Simulation summary

[r²SCAN-D4//ωB97X-D3(BJ)] the gas-phase dissociative ionization e⁻ + TaCl4(OCH2CF3) → TaCl3(OCH2CF3)⁺ + Cl + 2 e⁻ (remark: not checked against measurements): thermochemical threshold energy at 0 K = 10.56 eV
[ωB97M-V//ωB97X-D3(BJ)] dissociative electron attachment to gas-phase GaH3(AsH3) producing GaH3⁻ and AsH3 (remark: not checked against measurements): thermochemical threshold energy at 0 K = 0.08 eV